tetragonal Ca₂LaCu (P4mm) | r2SCAN+SOC | computed bandgap 0.00 eV
ZrSiGe2O8 (Immm), at 5 GPa | PBEsol | volume per atom 9.7 A^3/atom
cubic CoAl₂ (Fm3̄m) | MACE-MPA-0 (machine-learned potential) | shear modulus (VRH average) 45.80 GPa | Hill Young's modulus EH 120.5 GPa | c11 167.8 GPa | c12 79.91 GPa | c44 47.09 GPa | VRH Poisson's ratio 0.316
BaZnGa3 (I-4m2) | r2SCAN+rVV10 | computed bandgap 0.00 eV